Simulation summary

LAK on r²SCAN geometries run on a-InGaZnO4 at a low density of 5.24 g/cm³, Ga atom (bonded to 3 O and 1 H; to 4 O without the defect; 1.85 Å from the defect) at an O vacancy holding two H (charge 0; as two H on metals; the missing O was bonded to 2 Ga and 1 Zn; nearest metals Ga at 1.7 Å, Ga at 1.9 Å, Zn at 3.4 Å, In at 3.9 Å and Ga at 4.1 Å) (remark: such values missed their lab check; a learned potential made the glass) finished: ⁷¹Ga quadrupole coupling constant (C_Q) = 33.6 MHz